| Crystal | Functional | Remark | Result |
|---|---|---|---|
| gas-phase reaction Ga(nPr)3 → Ga(nPr)2 + nPr | PBE0-D3(BJ) | - | Ga-C internuclear distance to the outgoing ligand in the undissociated reactant 1.978 angstrom; total Mayer-Wiberg bond order to the leaving ligand 0.86; reciprocal of the compliance constant of the bond that breaks 213 N/m; QTAIM charge of the leaving ligand in the reactant -0.43 e; unrelaxed electronic dissociation energy 338 kJ/mol |
| gas-phase reaction GaMe3(C2H4) → GaMe3 + C2H4 | PBE0-D3(BJ) | a ligand is only loosely held | Ga-C internuclear distance to the outgoing ligand in the undissociated reactant 2.772 angstrom; total Mayer-Wiberg bond order to the leaving ligand 0.20; QTAIM charge of the leaving ligand in the reactant 0.05 e; unrelaxed electronic dissociation energy 35 kJ/mol |
| gas-phase reaction Ga(CF3)3 → Ga(CF3)2 + CF3 | PBE0-D3(BJ) | - | Ga-C internuclear distance to the outgoing ligand in the undissociated reactant 2.017 angstrom; total Mayer-Wiberg bond order to the leaving ligand 0.79; reciprocal of the compliance constant of the bond that breaks 205 N/m; QTAIM charge of the leaving ligand in the reactant -0.46 e; unrelaxed electronic dissociation energy 297 kJ/mol |
| the gas-phase reaction Ga(tBu)3 → Ga(tBu)2 + tBu | PBE0-D3(BJ) | - | Ga-C internuclear distance to the outgoing ligand in the undissociated reactant 2.016 angstrom; total Mayer-Wiberg bond order to the leaving ligand 0.81; reciprocal of the compliance constant of the bond that breaks 185 N/m; QTAIM charge of the leaving ligand in the reactant -0.41 e; unrelaxed electronic dissociation energy 292 kJ/mol |